Calculated properties

B3LYP-D4/C-PCM with no outer waters run on aqueous [In(C4H4O5)(H2O)3]⁺, octahedral, singlet, ligand bound by 1 alcohol OH and 2 carboxyl O, protonated at coordinated alcohol O; ligand, in any protonation state: L-malate finished: bond distance from indium to the nearest carboxyl oxygen of the ligand = 2.128 Å, maximum In–O(carboxyl) bond distance = 2.147 Å, bond length from In to the ligand's alcohol OH = 2.256 Å, min. In–water bond length = 2.199 Å, largest In–O_w bond distance = 2.211 Å